Calculated properties

1. hydroxylated α-Al2O3(0001), with 15.3 bridging OH per nm², reaction O-H* + O-Si(OEt)3* → (O)2Si(OEt)2* + EtOH (later ligand exchange; following O-H* + Si(OEt)4 → O-Si(OEt)3* + EtOH; the grafted Si is bonded to one O of the surface), 1.37 nm² cell: RPBE//r²SCAN+rVV10 (remark: r2SCAN+rVV10 missed its lab check on barriers) activation barrier 1.44 eV, reverse barrier (from the adsorbed products) 1.20 eV
2. the reaction RuCl2(CO)2* → RuCl2(CO)* + CO* on Ru/Si-terminated CsCl-type RuSi(110): harmonic transition-state theory on optB88-vdW//rev-vdW-DF2 (remark: the same calculation in rev-vdW-DF2 missed its lab check on barriers; further bonds break past the saddle) log10 of the forward rate constant in s⁻¹ (200 °C) 5.5, log10 of the forward rate constant in s⁻¹ (300 °C) 6.8, log10 of the forward rate constant in s⁻¹ (400 °C) 7.7, log10 of the backward rate constant in s⁻¹ (300 °C, per site at unit coverages) 6.3
3. Al-doped 3C-SiC (F-43m, 7.6×10²⁰ cm⁻³, 1.56% of C sites substituted), neutral dopants on a regular lattice, r2SCAN cell of the dopant-free crystal, SOC off: TASK on r²SCAN geometries (remark: not checked against measurements) computed mean energy of the second-lowest majority-spin impurity band in the gap (above the valence band edge) 1.23 eV, computed bottom of the second-lowest majority-spin impurity band in the gap (above the valence band edge) 1.10 eV, computed top of the second-lowest majority-spin impurity band in the gap (above the valence band edge) 1.37 eV, filling of the second-lowest majority-spin impurity band in the gap 100 %, share on Al of the second-lowest majority-spin impurity band in the gap 19 %, share on Al's neighbors of the second-lowest majority-spin impurity band in the gap 28 %
4. hexagonal close-packed ruthenium metal, Mn–vacancy pair moving on the Ru sublattice, path: the lowest for long-range travel: RPBE migration barrier 1.95 eV
5. manganese–thallium neutral-atom pair in isolation, pair energy minus the sum of the isolated-atom energies, lowest state found: scalar-relativistic ωB97M-V (remark: not checked against measurements) interaction energy (0.3 Å apart) 11107.4 eV, interaction energy (0.35 Å apart) 7346.6 eV, interaction energy (0.4 Å apart) 5002.2 eV, interaction energy (0.45 Å apart) 3530.1 eV, interaction energy (0.5 Å apart) 2560.5 eV, interaction energy (0.6 Å apart) 1392.5 eV
6. amorphous SiO2 with 4.1 OH per nm², band of the bend of OH bonded to Si (mixed with the Si-O stretch of OH bonded to Si; the higher in wavenumber of 2 such; one mode per cell) at the reacting site before the step O-H* + O-HfCl3* → (O)2HfCl2* + HCl (earlier: HfCl4 binds at O-H and loses Cl as HCl), 1.5 nm² cell: PBEsol (remark: such values missed their lab check in r2SCAN+rVV10; one small patch, and a learned potential made the glass) harmonic wavenumber 928 cm-1
7. zinc-blende gallium(III) phosphide (F-43m), Mo interstitial: r2SCAN (remark: the spin is unsure; a lower state may be missing) unpaired electrons (charge +2) 2, unpaired electrons (charge +1) 1, unpaired electrons (charge 0) 0.0, local moment on the Mo atom (charge +2, in its PAW sphere) 1.35 μB, local moment on the Mo atom (charge +1, in its PAW sphere) 0.69 μB
8. SiO2/Si(001) structure after nitridation, mean line of the regular Si atoms inside the amorphous SiO2 in a stack: HSE06 ΔSCF (remark: one small model of the interface; includes this model's interface dipole) core-level Si 2p binding energy (from the valence band maximum of Si, calibrated to one measured line) 103.17 eV
9. a-InGaZnO4 surface, OH coverage 6.9 nm⁻², reaction O-H* + O-Hf(NEtMe)3* → (O)2Hf(NEtMe)2* + HNEtMe (later ligand exchange; following O-H* + Hf(NEtMe)4 → O-Hf(NEtMe)3* + HNEtMe; the grafted Hf is bonded to two O of the surface), surface cell area 1.16 nm²: r²SCAN+rVV10 (remark: not checked against measurements; may be largely strain; one patch of a glass that a learned potential made) reaction energy (to the adsorbed products, before desorption) -0.10 eV
10. one Na adatom on free-standing 1L 1H-MoS2 with one substitutional Re (Re_Mo), where the adatom comes to rest: r²SCAN+rVV10 (remark: this method missed its lab check) distance from the sheet's mid-plane 3.57 Å
11. gas-phase reaction SiH2(NHtBu)2 + H2O → SiH(NHtBu)2(OH) + H2: PBE0-D3(BJ) reaction enthalpy at 298 K -93.1 kJ/mol, reaction entropy at 298 K and 1 bar -30 J/(mol K)
12. ditantalum nitride (P-31m), V_N–F complex, minimum-energy N position, F coordination: 4 Ta + 2 N: r2SCAN vibrational energy ħω of F in the fixed host (lowest of three modes) 56 meV, vibrational energy ħω of F in the fixed host (middle of three modes) 64 meV, vibrational energy ħω of F in the fixed host (highest of three modes) 64 meV